orthorhombic B6O3N4 (No. 43) by r2SCAN meta-GGA => cell volume per atom 9.8 Å3/atom
orthorhombic InRuO4 (No. 30) by r2SCAN meta-GGA => cell volume per atom 11.6 Å3/atom
Ga4AlAs5 (I-4) by r2SCAN meta-GGA => shear modulus 47 GPa, modulus of elasticity 116 GPa
monoclinic PtCrTe2 (No. 12) by r2SCAN meta-GGA (remark: the magnetic order is undecided) => largest atom-resolved magnetic moment 3.79 μ_B, spontaneous magnetization 0.48 T, magnitude of the spin polarisation of the Fermi-level density of states 60 %